{"compound": "GeS2", "space_group": "I-42d", "method": "r²SCAN", "electron density-of-states effective mass [m_0]": 2.3, "effective density of states at the conduction band edge at room temperature [cm^-3]": 8.5e+19, "energy separation between the two lowest conduction bands [eV]": 0.00, "effective mass of holes [m_0]": 1.4, "m_dh* [m_0]": 1.9, "effective density of states for holes at room temperature [cm^-3]": 6.7e+19}